We ran r2SCAN+rVV10 on CsTe$_{4}$Y (P4/nbm) and found that its ρ is 5.48 g/cm^3, its formation energy ΔE$_{cp}$ relative to the most competing phases is -11 meV atom⁻¹ and its crystal binding energy relative to isolated atoms is 3.64 eV atom⁻¹.
When RbSSe (P-1) is calculated with r2SCAN+rVV10, the bulk modulus K is 15 GPa.
When GdFeSc30Te16Se32 (Pmm2) is calculated with r2SCAN+rVV10, the formation energy per atom is -1.7 eV atom⁻¹.
When C$_{2}$MoN$_{2}$VZr$_{4}$ (Pmma) is calculated with r²SCAN, the magnetization M is 0.0 μB per atom.
We ran r2SCAN+rVV10 on CF$_{2}$N$_{2}$Sr$_{2}$ (P-3m1) and found that its ρ is 3.62 g/cm^3, its formation energy ΔE$_{cp}$ relative to the most competing phases is 9 meV atom⁻¹ and its crystal binding energy relative to isolated atoms is 5.69 eV atom⁻¹.
When CoNbO$_{7}$Sr$_{3}$ (Aea2) is calculated with HSE, the average volume per atom is 13 Å3/atom.
When FeK$_{6}$O$_{12}$W$_{2}$ (C2/m) is calculated with r2SCAN+U, the relative mass loss Δm/m$_{0}$ for the first O$_{2}$ release step is 2.8 %.
When the (110) surface of Ta6Ni16Ge3Si4 (I4/mmm) (no spin) is calculated with r²SCAN, the specific surface energy is 2.5 J m⁻².